Calculated properties

## H<sub>2</sub>CrO<sub>2</sub> (Cmc2<sub>1</sub>, orthorhombic), two-dimensional crystal, 2 ML
r2SCAN+rVV10 results
remark: not the ground state
ionization potential: 2.74 eV

## 4H-tin disulfide (P6<sub>3</sub>mc, hexagonal), two-dimensional crystal, 3 ML
HSEsol results
ionization potential: 7.28 eV
lab value: SnS2 (P-3m1): ionisation energy 6.54 eV

## 3R-MoSSe (R3m), sheet, 1 layer
r2SCAN+rVV10 results
remark: doubtful
ionization potential: 6.21 eV

## alumina(11-20) surface (R3m, rhombohedral), film 7.5 angstroms in thickness
HSE06@PBE results
ionization potential: 8.04 eV

## Ge<sub>2</sub>Al<sub>2</sub>Se<sub>5</sub> (P-3m1, trigonal), two-dimensional crystal, thickness 1 layer
rVV10 results
ionization potential: 5.48 eV

## BiInSb<sub>4</sub>Se<sub>6</sub>Te<sub>3</sub>, two-dimensional crystal
DFT (PBEsol) results
remark: doubtful
ionization potential: 5.37 eV

## Mg<sub>2</sub>CaSb<sub>2</sub>(10-11) surface (P-3m1, trigonal), film 7.1 angstroms in thickness
r2SCAN meta-GGA results
ionization potential: 5.11 eV

## TlInP2 (R3m), (11-20) surface, 8.5 Å film
DFT (PBE) results
ionization potential: 5.11 eV

## ZnMg<sub>3</sub>O<sub>4</sub>(11-20) surface (R-3m, rhombohedral), film 7.5 angstroms in thickness
DFT (PBE) results
ionization potential: 4.72 eV

## TmNaO<sub>2</sub>(001) surface (I4<sub>1</sub>/amd, tetragonal), film 10.3 angstroms in thickness
DFT (PBE) results
ionization potential: 3.88 eV

## AlInP<sub>2</sub>(11-20) surface (P3m1, trigonal), film 4.0 angstroms in thickness
DFT (PBEsol) results
ionization potential: 5.79 eV

## Pb<sub>2</sub>SnSeTe<sub>2</sub>(11-20) surface (P-3m1, trigonal), film 8.9 angstroms in thickness
WC results
ionization potential: 4.51 eV

## wurtzite aluminum antimonide(11-20) surface (P6<sub>3</sub>mc, hexagonal), film 8.7 angstroms in thickness
HSE06@PBE results
ionization potential: 5.34 eV
lab value: AlSb (phase not stated): ionisation energy 5.22 eV (photothreshold)

## magnesium indium selenide (R-3m, rhombohedral), two-dimensional crystal, thickness 1 layer
rev-vdW-DF2 results
ionization potential: 5.49 eV

## ScSbSe<sub>2</sub>Te (R3m, rhombohedral), two-dimensional crystal, thickness 1 layer
DFT (PBE) results
remark: doubtful
ionization potential: 4.79 eV

## BiSb<sub>3</sub>Te<sub>6</sub>, two-dimensional crystal
PBEsol+D3(BJ) results
ionization potential: 5.06 eV